Compound & Symmetry & System & Method & Volume [Å³ per atom] \\
\hline
Ni$_{2}$CeMgP$_{2}$ & P$\bar{3}$m1, No. 164 & - & DFT-LDA & 14.7 \\
HfGe$_{2}$Si$_{3}$N$_{8}$ & Pm, No. 6 & - & MACE-MPA-0 (machine-learned potential) & 12.2 \\
AlHgCsF$_{6}$ & P312, No. 149 & - & GGA-PBEsol & 19.0 \\
Ru$_{2}$BaGe$_{2}$ & Fddd, No. 70 & ε$_{biax}$ = +1.5% in the (010) plane & PET-OMAD-S (machine-learned potential) & 21.3 \\